DFT results

* VRuCoGa (110) (space group No. 99), 6.3 Å thin film: DFT-PBEsol density of states within about 0.2 eV of the Fermi energy 0.740 states/eV per atom, maximum atom-resolved spin moment 0.000 μB
* In3NSb2 (space group I-4m2), (100) surface, 4.2 Å film: DFT (r2SCAN) work function φ 4.5 eV
* ScTiIr (100) (space group No. 62), 9.7 Å thin film: DFT (LDA) work function φ 2.6 eV
* Zr3Au2In (space group No. 123): vdW-DF3-opt2 density of states within about 0.4 eV of the Fermi energy 0.919 states/eV per atom
* ZrNi2Si2 (100) (space group No. 129), 7.6 Å thin film: hybrid DFT (HSE06) computed energy gap 0.0 eV
* CaNi2Cu4 (space group I4/mmm), (101) surface, 11.3 Å film: mBEEF density of states within about 0.2 eV of the Fermi energy 0.481 states/eV per atom
* SrTl2O2 (space group No. 166), Pb substitutional on Tl, site fraction 1/14: PET-OMat-S+D3(BJ) (machine-learned potential) ΔE_sub 0.1 eV
* Cs2PdH2 (space group I4/mmm), neutral Pd vacancy, 25-atom cell, from the pure elements: MACE-MPA-0 (machine-learned potential) E_f 0.8 eV
* Ti6CSb2 (space group No. 189), Si substitutional on C, site fraction 1/6: DFT (r2SCAN) density of states within about 0.4 eV of the Fermi energy 0.832 states/eV per atom
* MgY2CrB (space group P4/mmm): hybrid DFT (HSE06) incompressibility 64 GPa
* Ag2Cu3 (space group P42/m): MS-B86bl density of states within about 0.4 eV of the Fermi energy 0.286 states/eV per atom
* ScRhNiZn (space group No. 216), neutral Rh-on-Sc antisite, 32-atom simulation cell: hybrid DFT (HSE06) density of states within about 0.4 eV of the Fermi energy 0.313 states/eV per atom
* Cr2GaC (space group R3m): hybrid DFT (HSE06) density of states within about 0.2 eV of the Fermi energy 0.280 states/eV per atom, mean magnitude of the group velocity on the Fermi surface 4.482 10⁵ m/s
* La2Ru2Ir2As3P (space group No. 5): HISS (remark: doubtful: the cell and its end members may not have kept one structure) excess enthalpy over a mechanical mixture of I-4m2 LaRuIrAs2 and I-4m2 LaRuIrP2 -2.315 meV/atom
* Zn3Cd3S2SeTe3 (space group No. 8): Stillinger-Weber (force field) average volume per atom 27 Å³/atom
* iridium(IV) oxide (space group No. 136): hybrid DFT (HSE06) density of states within about 0.4 eV of the Fermi energy 0.374 states/eV per atom
* AuCu (10-10) (space group No. 166), 12.2 Å thin film: BLYP density of states within about 0.2 eV of the Fermi energy 0.279 states/eV per atom
* K2CuPbN6O12 (space group No. 69), neutral Pb-on-K antisite, 44-atom simulation cell: hybrid DFT (HSE06) density of states within about 0.4 eV of the Fermi energy 0.004 states/eV per atom, net spin magnetisation per cell 1 μB, maximum atom-resolved spin moment 0.675 μB
* Zr3Pt3ZnAl2 (010) (space group No. 38), 18.3 Å thin film: hybrid DFT (HSE06) (remark: doubtful: it includes the strain energy of another functional's geometry) surface energy per unit area 2.2 J/m2
* Pt5Cu (space group C2/m), (100) surface, 11.6 Å film: DFT (r2SCAN) surface energy per unit area 1.9 J/m2
* Hf3Ru2Ir (space group No. 123): DFT-PBEsol density of states within about 0.2 eV of the Fermi energy 0.502 states/eV per atom
* VNiGe (010) (space group No. 11), 6.1 Å thin film: HSEsol+SOC density of states within about 0.2 eV of the Fermi energy 0.479 states/eV per atom
* Au12AgZn3 (space group No. 123), neutral Au vacancy defect (site 2 of 5), 32-atom simulation cell: DFT (r2SCAN) avg. 1NN radial relaxation around the defect (+ outward, − inward) -0.061 Å, displacement d_max of the most displaced host atom 0.100 Å
* MoSi2-type Au2Al, Mn substitutional on Al, site fraction 1/9: AM05+SOC density of states within about 0.4 eV of the Fermi energy 0.257 states/eV per atom, net spin magnetisation per cell 3.86 μB, maximum atom-resolved spin moment 3.714 μB, max. abs. orbital moment on a single atom 0.007 μB